DFT results

Calculations on the reaction C3H7Cl2OSi* + H* → C3H8Cl2OSi at a full inhibitor layer of trichloro(propyl)silane (bound by Si(nPr)Cl3 + H* → SiC3H7Cl2* + HCl; 2.5 per nm²) on amorphous HfO2 with 6.7×10¹⁴ OH/cm² (1.19 nm² cell) with transition-state theory on r2SCAN+rVV10 (remark: this method missed its lab check on layers' densities and losses; one patch of a glass that a learned potential made; the loss may only thin the layer) yield a log10 of the site-normalised net rate (s⁻¹) at 150 °C, parallel reactions not considered of -11.1, a log10 of the site-normalised net rate (s⁻¹) at 250 °C, parallel reactions not considered of -5.4, a log10 of the site-normalised net rate (s⁻¹) at 350 °C, parallel reactions not considered of -1.5 and a log10 of the site-normalised net rate (s⁻¹) at 450 °C, parallel reactions not considered of 1.3.
Calculations on the reaction GeH4 → GeH3* + H* (with the H going to the surface's O, opening one of the surface's Si-O bonds) on amorphous SiO2 with 4.1×10¹⁴ OH/cm² (1.45 nm² cell, gas at 10 Pa) with transition-state theory on HSE06-D3(BJ)//r2SCAN+rVV10 (remark: r2SCAN+rVV10 missed its lab check on sticking probabilities; one patch of a glass that a learned potential made; the product can fall back, so it assumes a further step that takes 1 s; the reference surface relaxed to a lower form; the slab has a lower form; with estimated vibrations) yield a log10 of the site-normalised net rate (s⁻¹) at 150 °C, parallel reactions not considered of -22.2, a log10 of the site-normalised net rate (s⁻¹) at 250 °C, parallel reactions not considered of -17.7, a log10 of the site-normalised net rate (s⁻¹) at 350 °C, parallel reactions not considered of -15.4 and a log10 of the site-normalised net rate (s⁻¹) at 450 °C, parallel reactions not considered of -15.0.
With transition-state theory on optB88-vdW//r2SCAN+rVV10, we obtain for the reaction [C2H5O]* + MoCl5 → Cl* + [C2H5O]MoCl4 at a full inhibitor layer of ethanol (bound by EtOH + OH* → C2H5O* + H2O; 4.7 per nm²) on amorphous Ta2O5 with 4.7×10¹⁴ OH/cm² (1.27 nm² cell, gas at 10 Pa) (remark: not checked against measurements; a higher saddle may lie on the way; from a constrained structure, not a true saddle; in the adsorbed product the ligand only bridges to the surface; one patch of a glass that a learned potential made; the products lie above the transition state; the slab has a lower form; the top may be a constrained point on the way into the layer; with estimated vibrations) a log10 of the site-normalised net rate (s⁻¹) at 250 °C, parallel reactions not considered of 3.0, a log10 of the site-normalised net rate (s⁻¹) at 400 °C, parallel reactions not considered of 2.2 and a log10 of the site-normalised net rate (s⁻¹) at 550 °C, parallel reactions not considered of 1.7.
With transition-state theory on optB88-vdW//r2SCAN+rVV10, we obtain for the reaction [C2H3O2]* + Hf(NMe2)4 → NMe2* + [C2H3O2]Hf(NMe2)3* (Hf(NMe2)4 = tetrakis(dimethylamido)hafnium) at a full inhibitor layer of acetic acid (bound by AcOH + OH* → C2H3O2* + H2O; 5.7 per nm²) on wz-CoO(0001) with 5.7 bridging OH nm⁻², as a model of the native oxide on cobalt (1.40 nm² cell, gas at 10 Pa) (remark: not checked against measurements; an unconfirmed saddle; the product can fall back, so it assumes a further step that takes 1 s; this method nearly closes the oxide's gap; with estimated vibrations) a log10 of the site-normalised net rate (s⁻¹) at 150 °C, parallel reactions not considered of -17.8, a log10 of the site-normalised net rate (s⁻¹) at 250 °C, parallel reactions not considered of -17.9 and a log10 of the site-normalised net rate (s⁻¹) at 350 °C, parallel reactions not considered of -18.0.
Calculations on the reaction Ru(PhEt)(Et-chd) → Ru(PhEt)* + Et-chd (Ru(PhEt)(Et-chd) = (1-ethyl-1,4-cyclohexadiene)(ethylbenzene)ruthenium) at a full inhibitor layer of acetic acid (bound by AcOH + NH2* → C2H3O2* + NH3; 4.3 per nm²), less one molecule per cell, on a-Si3N4 with 4.3 NH2/nm² and 4.3 NH/nm² (1.16 nm² cell, gas at 10 Pa) with transition-state theory on r2SCAN+rVV10 (remark: not checked against measurements; crowded by its periodic images; from a constrained structure, not a true saddle; its edge-sharing tetrahedra may be unusually reactive; one patch of a glass that a learned potential made; the separated products may be too high; the slab has a lower form; with estimated vibrations) yield a log10 of the site-normalised net rate (s⁻¹) at 150 °C, parallel reactions not considered of -18.3, a log10 of the site-normalised net rate (s⁻¹) at 250 °C, parallel reactions not considered of -13.8 and a log10 of the site-normalised net rate (s⁻¹) at 350 °C, parallel reactions not considered of -10.7.
With transition-state theory on optB88-vdW//r2SCAN+rVV10, we obtain for the reaction [CH3S]* + MoO2Cl2 → Cl* + [CH3S]MoO2Cl at a full inhibitor layer of methanethiol (bound by MeSH → CH3S* + ½ H2; 7.8 per nm²), less one molecule per cell, on Mo(110) (clean surface) (1.54 nm² cell, gas at 10 Pa) (remark: not checked against measurements; no saddle was found; the products lie above the transition state; with estimated vibrations) a log10 of the site-normalised net rate (s⁻¹) at 250 °C, parallel reactions not considered of -6.3, a log10 of the site-normalised net rate (s⁻¹) at 400 °C, parallel reactions not considered of -0.7 and a log10 of the site-normalised net rate (s⁻¹) at 550 °C, parallel reactions not considered of 1.6.
Calculations on the reaction SiMe3(NHSiMe3) → hmds* + H* (by N-H scission, with the H going to the surface's N; SiMe3(NHSiMe3) = hexamethyldisilazane) on TiN (100), bare (1.16 nm² cell, gas at 10 Pa) with transition-state theory on rev-vdW-DF2//r2SCAN+rVV10 (remark: this method missed its lab check on sticking probabilities; the product can fall back, so it assumes a further step that takes 1 s; with estimated vibrations) yield a log10 of the site-normalised net rate (s⁻¹) at 150 °C, parallel reactions not considered of -12.7, a log10 of the site-normalised net rate (s⁻¹) at 250 °C, parallel reactions not considered of -12.9, a log10 of the site-normalised net rate (s⁻¹) at 350 °C, parallel reactions not considered of -13.0 and a log10 of the site-normalised net rate (s⁻¹) at 450 °C, parallel reactions not considered of -13.0.
With transition-state theory on r2SCAN+rVV10, we obtain for the reaction HfCl4 → HfCl3* + Cl* at a full inhibitor layer of pyridine (bound by pyridine → pyridine*; 2.5 per nm²), less one molecule per cell, on Ru(0001) (clean surface) (1.57 nm² cell, gas at 10 Pa) (remark: not checked against measurements; an unconfirmed saddle; the inhibitors move aside, over an unknown barrier; the product can fall back, so it assumes a further step that takes 1 s; with estimated vibrations) a log10 of the site-normalised net rate (s⁻¹) at 150 °C, parallel reactions not considered of -1.2, a log10 of the site-normalised net rate (s⁻¹) at 250 °C, parallel reactions not considered of -0.8 and a log10 of the site-normalised net rate (s⁻¹) at 350 °C, parallel reactions not considered of -0.6.
With transition-state theory on r2SCAN+rVV10, we obtain for the reaction C6H11O* + H* → C6H12O at a full inhibitor layer of 3-hexyne (bound by hexyne + H* → C6H11*; 2.7 per nm²) on amorphous TiO2 with 4.1×10¹⁴ OH/cm² (1.46 nm² cell) (remark: this method missed its lab check on layers' densities and losses; one patch of a glass that a learned potential made; the loss may only thin the layer) a log10 of the site-normalised net rate (s⁻¹) at 150 °C, parallel reactions not considered of -4.7, a log10 of the site-normalised net rate (s⁻¹) at 250 °C, parallel reactions not considered of -0.1, a log10 of the site-normalised net rate (s⁻¹) at 350 °C, parallel reactions not considered of 3.0 and a log10 of the site-normalised net rate (s⁻¹) at 450 °C, parallel reactions not considered of 5.2.
With transition-state theory on rev-vdW-DF2//r2SCAN+rVV10, we obtain for the reaction MoOF4 → MoF4* + O* on Pt(111) (clean surface) (1.07 nm² cell, gas at 10 Pa) (remark: this method missed its lab check on sticking probabilities; its electronic state is in doubt; the product can fall back, so it assumes a further step that takes 1 s; with estimated vibrations) a log10 of the site-normalised net rate (s⁻¹) at 150 °C, parallel reactions not considered of -16.6, a log10 of the site-normalised net rate (s⁻¹) at 250 °C, parallel reactions not considered of -15.7, a log10 of the site-normalised net rate (s⁻¹) at 350 °C, parallel reactions not considered of -15.1 and a log10 of the site-normalised net rate (s⁻¹) at 450 °C, parallel reactions not considered of -14.6.
Calculations on the reaction [CHO2]* + HfCp(NMe2)3 → NMe2* + [CHO2]Hf(C5H5)(NMe2)2* (HfCp(NMe2)3 = (cyclopentadienyl)tris(dimethylamido)hafnium) at a full inhibitor layer of HCOOH (bound by HCOOH → CHO2* + ½ H2; 6.7 per nm²) on Cu(111) (clean surface) (1.48 nm² cell, gas at 10 Pa) with transition-state theory on rev-vdW-DF2//r2SCAN+rVV10 (remark: not checked against measurements; a lower path may exist; a surface atom is drawn up, over an unknown barrier; an unconfirmed saddle; the product can fall back, so it assumes a further step that takes 1 s; with estimated vibrations) yield a log10 of the site-normalised net rate (s⁻¹) at 150 °C, parallel reactions not considered of -15.0, a log10 of the site-normalised net rate (s⁻¹) at 250 °C, parallel reactions not considered of -15.1 and a log10 of the site-normalised net rate (s⁻¹) at 350 °C, parallel reactions not considered of -15.1.
Calculations on the reaction MoCp2H2 → C10H11Mo* + H* (by C-H scission; MoCp2H2 = bis(cyclopentadienyl)dihydridomolybdenum) at a full inhibitor layer of (dimethylamino)trimethylsilane (bound by SiMe3(NMe2) → SiC5H14N* + ½ H2; 2.0 per nm²) on W(110) (clean surface) (1.48 nm² cell, gas at 10 Pa) with transition-state theory on rev-vdW-DF2//r2SCAN+rVV10 (remark: not checked against measurements; from a constrained structure, not a true saddle; other bonds change too; the inhibitors move aside, over an unknown barrier; the top may be a constrained point on the way into the layer; with estimated vibrations) yield a log10 of the site-normalised net rate (s⁻¹) at 150 °C, parallel reactions not considered of -19.9, a log10 of the site-normalised net rate (s⁻¹) at 250 °C, parallel reactions not considered of -16.3 and a log10 of the site-normalised net rate (s⁻¹) at 350 °C, parallel reactions not considered of -13.7.
With transition-state theory on HSE06-D3(BJ)//r2SCAN+rVV10, we obtain for the reaction [C4H7O2]* + Mo(CO)6 → [C4H7O2]Mo(CO)5* + CO at a full inhibitor layer of butanoic acid (bound by nPrCOOH + OH* → C4H7O2* + H2O; 4.5 per nm²) on amorphous Al2O3 with 7.2×10¹⁴ OH/cm² (1.11 nm² cell, gas at 10 Pa) (remark: not checked against measurements; one patch of a glass that a learned potential made; the slab has a lower form; with estimated vibrations) a log10 of the site-normalised net rate (s⁻¹) at 150 °C, parallel reactions not considered of -15.4, a log10 of the site-normalised net rate (s⁻¹) at 250 °C, parallel reactions not considered of -12.5 and a log10 of the site-normalised net rate (s⁻¹) at 350 °C, parallel reactions not considered of -10.5.
With transition-state theory on r2SCAN+rVV10, we obtain for the reaction C2H3O2* → CH3* + CO2 at a full inhibitor layer of acetic acid (bound by AcOH → C2H3O2* + ½ H2; 6.8 per nm²) on bare Co(0001) (1.47 nm² cell) (remark: this method missed its lab check on layers' densities and losses; faster ways of decomposing weren't searched; other bonds change too; with estimated vibrations) a log10 of the site-normalised net rate (s⁻¹) at 150 °C, parallel reactions not considered of -14.3, a log10 of the site-normalised net rate (s⁻¹) at 250 °C, parallel reactions not considered of -9.1, a log10 of the site-normalised net rate (s⁻¹) at 350 °C, parallel reactions not considered of -5.5 and a log10 of the site-normalised net rate (s⁻¹) at 450 °C, parallel reactions not considered of -2.9.